DFT results

At the r2SCAN+rVV10 level, a substrate-free ZrO2 film with a thickness of 8 cation layers, cut parallel to the (011) plane of the polar Pca21 crystal (polar axis c, with 1 × (O added as a peroxide) on each face per 38 Å² cell, faces named by its polarization as cut) (remark: not checked against measurements; the film left that phase as it relaxed, and what it became depends on the search) shows a half the slab's total excess 2D stress along the 5.27 Å lattice vector (tensile positive) of -4.11 N/m, a half the slab's total excess 2D stress perpendicular to the 5.27 Å lattice vector (tensile positive) of 5.41 N/m and a per-face excess shear stress magnitude along the 5.27 Å cell vector of 0.01 N/m.